When one NH3 molecule in a-Si:H with C_H = 10 at.% (simulation cell: H12Si108) (at one cell's bottleneck, in a ring of 16 Si atoms, centred 0.81 Å from the nearest atom of the undisturbed glass, closest contact H to H 1.64 Å) is calculated with r2SCAN+rVV10 (remark: not checked against measurements; a learned potential made the glass; for the intact gas, which may also react with the glass), the energy barrier for permeation from the gas phase to the highest saddle point on the most favourable path through the glass is 1.06 eV, the migration barrier from the lowest-energy site to the highest saddle point on the most favorable path through the glass is 2.22 eV and the zero-point energy correction to the permeation barrier is 0.12 eV.
We ran r²SCAN on Nb_{Ga} in cubic ordered Ga0.25Al0.75P (space group P-43m, No. 215) (an ordered alloy) and found that its Bader charge on Nb for defect charge state q = +2 is 1.63 e, its Bader charge on Nb for defect charge state q = +1 is 1.51 e and its Bader charge on Nb for defect charge state q = 0 is 1.34 e.
When the elementary step CH4* → CH3* + H* on IrAl(110) (Al/Ir termination) precovered with 7.8 CH3 nm⁻² (1.02 nm² cell) is calculated with r2SCAN+rVV10//rev-vdW-DF2 (remark: the same calculation in rev-vdW-DF2 missed its lab check on clean surfaces' barriers; the barrier may be too high, as the path starts above the reactants' lowest state), the activation energy (E_a) relative to the adsorbed reactant state is 1.58 eV, the E_a,rev (from separately adsorbed products) is 0.73 eV, the apparent activation energy relative to the gas-phase reactant is 1.46 eV and the ΔΔE_TS (covered − clean, each vs. gas phase) is 1.07 eV.
When the 14 Ga atoms in amorphous In-Ga-Zn oxide (In:Ga:Zn = 2:1:2) (defect-free, quenched sample 5) is calculated with r²SCAN (remark: not checked against measurements; a learned potential made the glass), the standard deviation of the initial-state Ga 1s core-level shift across atoms is 0.27 eV, the initial-state min(E_B) − ⟨E_B⟩ for Ga 1s is -0.62 eV and the maximum initial-state Ga 1s binding-energy shift relative to the mean over these atoms is 0.46 eV.